BaErCd4 (P6/mmm, no. 191)
functional: r2SCAN meta-GGA
density: 7.25 g/cm³
energy above competing phases: -12 meV/atom
states at Fermi level: 0.65 per eV per atom

Fe4Ti2O9 (Cc, no. 9)
functional: r2SCAN+U
density: 4.92 g/cm³
energy above competing phases: 27 meV/atom

Ca2Ge3O8 (C2/m)
functional: r2SCAN meta-GGA
density: 4.67 g/cm³
energy above competing phases: 15 meV/atom
cohesive energy: 5.30 eV/atom

Sc2Ni3P4 (P-4m2)
functional: r2SCAN meta-GGA
density: 5.18 g/cm³
energy above competing phases: 11 meV/atom
cohesive energy: 4.99 eV/atom
states at Fermi level: 0.31 per eV per atom

Cu6ZnGe (P-6m2, no. 187)
functional: r2SCAN meta-GGA
density: 8.91 g/cm³
energy above competing phases: 10 meV/atom
cohesive energy: 3.62 eV/atom
states at Fermi level: 0.29 per eV per atom

Ta2Pt3S8 (Pbam, no. 55)
functional: r2SCAN+rVV10
density: 7.76 g/cm³
energy above competing phases: -17 meV/atom
cohesive energy: 5.45 eV/atom

trirutile-type nickel tantalate
functional: r2SCAN+U
density: 8.41 g/cm³
energy above competing phases: -35 meV/atom

HfZr2C2 (C2/c, no. 15)
functional: r2SCAN meta-GGA
density: 8.26 g/cm³
energy above competing phases: 54 meV/atom
cohesive energy: 7.45 eV/atom
states at Fermi level: 0.45 per eV per atom